| compound | symmetry | case | method | remark | result | experiment |
|---|---|---|---|---|---|---|
| LuFe2CrO6 (10-17) | R3 | - | r²SCAN+U | - | surface energy σ 1.5 J m-2 | - |
| Hf12Re3Ir49 | I4/mmm | - | r2SCAN | - | net magnetization 0.0 μB per atom | - |
| Zn3InAlN4 | P21/c | - | r2SCAN | - | density ρ 6.29 g/cm^3; formation energy ΔEcp relative to the most competing phases 51 meV atom⁻¹; cohesive energy per atom 3.63 eV atom⁻¹ | - |
| NaFe21O32 | C2 | transition: Curie | r²SCAN linear response, Monte Carlo | - | Curie point from linear-response theory 944 K | - |
| Zn3WO6 | Pbca | - | r2SCAN | - | calculated band gap 2.8 eV | - |
| BiHg3SeS3Br | P63mc | - | an optimally tuned hybrid (PBE-based, with a spin-orbit correction) | - | calculated band gap indirectness (E_dir − Eg) from the optimally tuned hybrid 0.15 eV | - |
| ScNb2Se | P4/nmm | - | r2SCAN | - | volume 20 A^3/atom | - |
| RaRhCuH6 | P1 | - | r2SCAN | - | density ρ 5.84 g/cm^3; formation energy ΔEcp relative to the most competing phases 32 meV atom⁻¹; cohesive energy per atom 3.08 eV atom⁻¹ | - |
| CuPtO2 | Pmna | - | r²SCAN+U | - | ΔHf -0.7 eV atom⁻¹ | - |
| Sr3VSb3 | Pnma | - | r2SCAN | - | density ρ 4.64 g/cm^3; formation energy ΔEcp relative to the most competing phases 83 meV atom⁻¹; cohesive energy per atom 3.48 eV atom⁻¹ | - |
| GeSb2Se6 | P1 | - | r²SCAN+rVV10 | - | volume 27 A^3/atom | - |
| Ba2SrPb2Sn4 | P-3m1 | - | r²SCAN+rVV10 | - | net magnetization 0.0 μB per atom | - |
| LuAg3Br6 | C2/m | - | r²SCAN+rVV10 | - | ΔHf -1.1 eV atom⁻¹ | - |
| Be4N2Se | Fd-3m | - | r2SCAN | - | shear elastic modulus 137 GPa; elastic modulus 321 GPa | - |
| InVO3 | C2 | - | r²SCAN+U | - | max. atomic moment 1.56 Bohr magnetons; volume magnetization μ0M 0.00 T; energetic preference for ferromagnetism over the lowest-lying alternative ordering -3 meV per magnetic atom | - |
| Rb3Y2(AsO4)3 | C2/c | - | r2SCAN | - | density ρ 4.10 g/cm^3; formation energy ΔEcp relative to the most competing phases 37 meV atom⁻¹; cohesive energy per atom 4.96 eV atom⁻¹ | - |
| Sc2Pd3PtGa2 | Pn-3m | - | r2SCAN | - | elastic modulus 79 GPa | - |
| CaMgMnN2 | P3m1 | - | r2SCAN | - | incompressibility 115 GPa | - |
| Sc2HfN | P3m1 | - | r2SCAN | the magnetic order is undecided | net magnetization 0.0 μB per atom | - |
| Cu2SnO4 | I41/amd | double counting: following, bands: r2scan, kelvin: 600 | r²SCAN+DMFT at 600 K | - | DMFT magnetic-ion character of the band-edge states (lesser of the two edge values, 0 if there is no gap or a broad band defines it) 0.00 % | - |
| CoGa4Al | I4/mcm | - | r2SCAN | - | density ρ 6.59 g/cm^3; formation energy ΔEcp relative to the most competing phases 39 meV atom⁻¹; cohesive energy per atom 3.42 eV atom⁻¹; density of states at the Fermi level 0.36 per eV per atom | - |
| Fe4GaS8 | F-43m | j: 1.05, double counting: fixed, bands: pbesol, kelvin: 600 | PBEsol+DMFT at 600 K with J = 1.05 eV and a fixed double counting | - | DMFT magnetic-ion character of the band-edge states (lesser of the two edge values, 0 if there is no gap or a broad band defines it) 0.00 % | - |
| TaZn | Pmna | - | r2SCAN | - | density ρ 13.15 g/cm^3; formation energy ΔEcp relative to the most competing phases 32 meV atom⁻¹; cohesive energy per atom 4.83 eV atom⁻¹; density of states at the Fermi level 0.52 per eV per atom | - |
| NiPt | Pmma | (001) surface | r2SCAN | - | work function φ 4.9 eV | - |
| MnGeO3 | P63/mmc | - | r2SCAN | - | max. atomic moment 4.25 Bohr magnetons; volume magnetization μ0M 0.00 T; energetic preference for ferromagnetism over the lowest-lying alternative ordering -7 meV per magnetic atom | MnGeO3 (orthorhombic, Pbca): ordered moment 4.37 μB (for Mn, 1.1 K, Mn I site) |
| Sr2TiSiO6 | P21/c | - | r²SCAN+rVV10 | - | net magnetization 0.0 μB per atom | - |
| MoSi | P213 | - | r2SCAN | - | ΔHf -0.3 eV atom⁻¹ | - |
| In5Ge3 | P-3m1 | - | r2SCAN | - | net magnetization 0.0 μB per atom | - |
| NbAsO3 | P21/m | - | r²SCAN+rVV10 | - | net magnetization 0.0 μB per atom | - |
| TbOsO4 | P21/c | - | r2SCAN | - | density ρ 9.36 g/cm^3; formation energy ΔEcp relative to the most competing phases -43 meV atom⁻¹ | - |
| ZnNi3O4 | P-3m1 | - | r²SCAN+U | - | max. atomic moment 1.67 Bohr magnetons; volume magnetization μ0M 0.03 T; energetic preference for ferromagnetism over the lowest-lying alternative ordering -104 meV per magnetic atom | - |
| InSiS | P-3m1 | - | r²SCAN+rVV10 | - | density ρ 3.98 g/cm^3; formation energy ΔEcp relative to the most competing phases 32 meV atom⁻¹; cohesive energy per atom 3.95 eV atom⁻¹ | - |